DFT results

DFT (PBE) run on orthorhombic Nb2TaCaO6 (Amm2) finished: V/N = 13 Å3/atom
LDA (VWN) run on trigonal Sc2Ge2Te5 (P-3m1), +1% [1-100] uniaxial strain (remark: doubtful: it includes the strain energy of another functional's geometry) finished: E_strained − E_unstrained = 3.069 meV per atom
DFT (PBEsol) run on cubic Cd2Pt (Fm-3m) finished: computed bandgap energy = 0.0 eV
DFT (PBE) run on GaAlPSb (R3m), +1.5% biaxial strain in the (10-10) plane finished: E_strained − E_unstrained = 4.597 meV per atom, mean in-plane stress (negative in compression) = 1.853 GPa